Calculated properties

* ordered Ga0.5Al0.5As0.5Sb0.5 in Pmm2, orthorhombic: hybrid DFT (HSE06) theoretical minimum direct band gap 0.992 eV